Measurements on FeSi2 (β-lebeauite, Cmce) find a formation enthalpy of -19.4 kcal/mol (298 K). When FeSi2 [P6/mmm] is calculated with PBEsol (remark: doubtful), the formation energy from the elements is 0.27 eV atom⁻¹. When NaCuH2O2 [P-4m2] is calculated with MACE-MPA-0 (machine-learned potential), the formation energy from the elements is -0.98 eV atom⁻¹. When Ta2Zr3Al [R32] is calculated with PBE (remark: doubtful: it includes the strain energy of another functional's geometry), the formation energy from the elements is 0.07 eV atom⁻¹. When CoAgAl2 [P4mm] is calculated with PBEsol, the formation energy from the elements is -0.13 eV atom⁻¹. When Cs2AuBiI6 [P4/mmm] is calculated with PBEsol, the formation energy from the elements is -0.93 eV atom⁻¹. When TaCr7Co4As12 [Pm] is calculated with PBE, the formation energy from the elements is -0.21 eV atom⁻¹. We ran PBE+U on LiVP2O7 [P21] and found that its formation energy from the elements is -2.75 eV atom⁻¹. We ran LDA on Sc3HfIr8 [R3m] and found that its formation energy from the elements is -0.72 eV atom⁻¹.